DFT results

r2SCAN-D4//ωB97X-D3(BJ) predicts that the gas-phase DEA channel GeCl2(OH2) + e⁻ → GeCl(OH2)⁻ (as loosely bound fragments) + Cl (remark: not checked against measurements) has a 0 K thermochemical limit for the reaction of 2.86 eV.